DFT results

- MoTaO<sub>4</sub> in Cmmm, #65: r2SCAN+U energy of a vacancy of O in a face 5.56 eV
- FeO in Immm, #71: r2SCAN+U energy of a vacancy of O in a face 4.92 eV
- V<sub>2</sub>TiO<sub>4</sub> in Fd-3m, #227: r2SCAN+U energy of a vacancy of O in a face 5.30 eV
- Mo<sub>4</sub>Gd<sub>2</sub>O<sub>15</sub> in P-1, #2: r2SCAN+U energy of a vacancy of O in a face 3.78 eV
- NaCrW2O8 in P2/c: r2SCAN+U energy of a vacancy of O in a face 4.20 eV
- Sn<sub>3</sub>Mn<sub>2</sub>O<sub>8</sub> in C2/m, #12: r2SCAN+U energy of a vacancy of O in a face 4.27 eV
- Al<sub>2</sub>PbO<sub>4</sub> in Ama2, #40: DFT (r2SCAN) energy of a vacancy of O in a face 4.62 eV
- AgGaV2O7 in P-1, element: O, face: (1 0 0): r2SCAN+U energy of a vacancy of O in a face 3.81 eV
- murdochite-type MnNi<sub>6</sub>O<sub>8</sub> in Fm-3m, #225: r2SCAN+U energy of a vacancy of O in a face 3.58 eV
- MoO<sub>3</sub> in P-62m, #189, element: O, face: (0 0 1): r2SCAN+U energy of a vacancy of O in a face 3.24 eV
- MoCa<sub>3</sub>O<sub>6</sub> in R-3, #148: DFT (r2SCAN) energy of a vacancy of O in a face 4.16 eV
- MoAl<sub>2</sub>O<sub>6</sub> in P4<sub>2</sub>/mnm, #136, element: O, face: (0 0 1): r2SCAN+U energy of a vacancy of O in a face 3.85 eV
- perovskite MnCaO<sub>3</sub> in Pnma, #62, element: O, face: (1 0 0): DFT (r2SCAN) energy of a vacancy of O in a face 2.12 eV
- CoCuP<sub>2</sub>O<sub>7</sub> in P1, #1: r2SCAN+U energy of a vacancy of O in a face 4.02 eV
- TiGdNaO<sub>4</sub> in Pbcm, #57: r2SCAN+U energy of a vacancy of O in a face 6.04 eV
- Ca<sub>4</sub>SrO<sub>5</sub> in C2/m, #12: DFT (r2SCAN) energy of a vacancy of O in a face 6.20 eV